Simulation summary

clean NiSi(010) surface (indexed in Pnma with b as the shortest axis), surface Ni atom (bonded to 4 Si, and to C of the adsorbate; 0.3 Å above the adsorbate-free surface's top heavy atom) beside intact adsorbed CO, adsorbate coverage of 0.89 per nm² | r2SCAN ΔSCF on r2SCAN+rVV10 geometries (remark: its lab check passed, but had no case like this; the thin slab distorts; the surface is metastable, as it has a lower form; its calibration, in a metal, may not carry over) | core-level Ni 2p3/2 binding energy (from the Fermi level, calibrated to one measured line) 853.69 eV
NiAl(110) (clean surface), surface Ni atom (bonded to 6 Al and 4 Ni, and to O of the adsorbate; 0.2 Å below the adsorbate-free surface's top heavy atom; one of 2 alike) beside reacted O2 (split into 2 × O (on Al and Ni)), adsorbate coverage of 1.08 per nm² | r2SCAN ΔSCF on r2SCAN+rVV10 geometries (remark: its lab check passed, but had no case like this; other products may be lower) | core-level Ni 2p3/2 binding energy (from the Fermi level, calibrated to one measured line) 852.50 eV | core-level Ni 2p3/2 binding-energy shift (relative to the substrate's own line) -0.38 eV | initial-state part of the Ni 2p3/2 shift (relative to the substrate's own line) -0.16 eV | final-state (screening) part of the Ni 2p3/2 shift (relative to the substrate's own line) -0.22 eV